DFT results

HfSiO4 [I41/amd], F on O's site next to Y on Hf's site, charge +1, spin 1/2, about Cs symmetry, nucleus: O with 1 Si at 1.61 Å, 1 Y at 2.20 Å and 1 Hf at 2.23 Å, 2.98 Å from the atom with the most spin, mean of 2 alike by PBEsol on HSE06 geometries (remark: the sign means little, as η is near 1) -> oxygen-17 quadrupole coupling constant (QCC) -2.19 MHz
alpha-Al₂O₃, Mg-for-Al substitution next to a F-for-O substitution, charge +1, spin 1/2, about C1 symmetry, nucleus: O with 4 Al at 1.87 to 2.03 Å, 2.49 Å from the atom with the most spin by r²SCAN on HSE06 geometries (remark: HSE06, which gave the structure, may spread the hole too far) -> oxygen-17 quadrupole coupling constant (QCC) -1.23 MHz, atomic spin population (Voronoi partitioning) 0.161 electrons
HfZrO₄ [Pc, No. 7], Ti-for-Hf substitution next to an Al-for-Zr substitution, polar orthorhombic phase, Hf and Zr in alternate (001) planes, charge -2, spin 1/2, about C1 symmetry, nucleus: O with 1 Al at 1.91 Å, 1 Hf at 2.06 Å and 1 Zr at 2.18 Å, 2.79 Å from the atom with the most spin by r²SCAN on HSE06 geometries -> oxygen-17 quadrupole coupling constant (QCC) -1.67 MHz, atomic spin population (Voronoi partitioning) 0.005 electrons
MgO, Ti-for-Mg substitution next to a Li-for-Mg substitution, charge 0, spin 1/2, about Cs symmetry, nucleus: O with 1 Ti at 2.09 Å and 5 Mg at 2.12 to 2.13 Å, 2.09 Å from the atom with the most spin, mean of 2 alike by r²SCAN on HSE06 geometries -> oxygen-17 quadrupole coupling constant (QCC) 0.82 MHz, atomic spin population (Voronoi partitioning) 0.030 electrons